Zn4Hg4S4TeSe3 (space group P3m1) | MACE-MPA-0 (machine-learned potential) | elastic constant C44 14.81 GPa | highest zone-centre vibration of the computed cell 266.7 cm⁻¹ | energy of mixing from ZnHgSSe and ZnHgSTe in the P3m1 structure 3.365 meV/atom
Sn2GeSi (space group P-4m2) | PET-MAD-S 1.6 (machine-learned potential) | elastic constant C44 32.08 GPa | Poisson's ratio (Hill average) 0.304 | Vickers hardness (empirical estimate) 3.683 GPa
AuCu3Sn4 (space group P-3m1) | MACE-MPA-0 (machine-learned potential) | elastic constant C44 28.86 GPa
CuGaAl (space group F-43m) | DFT (PBEsol) | elastic constant C44 57.43 GPa | Poisson's ratio (Hill average) 0.297 | longitudinal speed of sound in a polycrystal 5.374 km/s | transverse speed of sound in a polycrystal 2.889 km/s | elastic Debye temperature 383.6 K